CsTlMnCl₆ in F-43m, no. 216 was studied in hybrid DFT (HSE06), where its net magnetic moment equals 0.00 μB/atom.
Within DFT (r2SCAN), Rh₄₀Be₁₉Si₂₁ in I4/m, no. 87 is found to have a net magnetic moment of 0.00 μB/atom.
Within DFT (r2SCAN), Ag₂AlF₆ in Pnnn, no. 48 (remark: the magnetic order is undecided) is found to have a net magnetic moment of 0.11 μB/atom.
Within DFT (r2SCAN), Zr₈NbPb₃C₆ in P6₃/mcm, no. 193 is found to have a net magnetic moment of 0.00 μB/atom.
Within r2SCAN+U, ZrTiO₃ in C2, no. 5 is found to have a net magnetic moment of 0.00 μB/atom.
Nd₂EuVSe₆ in Pnnm, no. 58 was studied in DFT (r2SCAN) (remark: 4f moments left out; the magnetic order is undecided), where its net magnetic moment equals 0.81 μB/atom.
Mg7NiMn6O14 in R-3 was studied in r2SCAN+U, where its net magnetic moment equals 0.00 μB/atom.
NiO in Fm-3m was studied in r2SCAN+U+rVV10, where its net magnetic moment equals 0.00 μB/atom.
Within r2SCAN+U+rVV10, Li₂CrSi₄O₁₀ in P-1, no. 2 is found to have a net magnetic moment of 0.00 μB/atom.
Within DFT (r2SCAN), InZr₂SiN₅ in P6₃/mmc, no. 194 is found to have a net magnetic moment of 0.00 μB/atom.
Within DFT (r2SCAN), CaAu₃BiF₂ in Pm, no. 6 is found to have a net magnetic moment of 0.00 μB/atom.
α-As₂Te₃ in C2/m, no. 12 was studied in hybrid DFT (HSE06), where its net magnetic moment equals 0.00 μB/atom.
Zn₂Ga₂O₅ in I4/mmm, no. 139 was studied in DFT (r2SCAN), where its net magnetic moment equals 0.00 μB/atom.
Within DFT (r2SCAN), Ga₂RuO₆ in Pbcn, no. 60 is found to have a net magnetic moment of 0.00 μB/atom.
Hf2TaC in C2 was studied in DFT (r2SCAN), where its net magnetic moment equals 0.00 μB/atom.
Rb₂AgNbS₄ in Fddd, no. 70 was studied in HSEsol, where its net magnetic moment equals 0.00 μB/atom.